Hf-substituted InAs (F-43m, 3.12% Hf occupancy on the In site, 5.6×10²⁰ cm⁻³), without spin-orbit coupling, r2SCAN+rVV10 cell size and shape kept as before doping, periodically spaced neutral dopants | r²SCAN (remark: not checked against measurements; dopant states pin the Fermi level, so the carrier count is an estimate) | percentage contribution of hafnium to the conduction band minimum (CBM): 0.6 % | CB edge exchange splitting (minority spin minus majority spin): 0.005 eV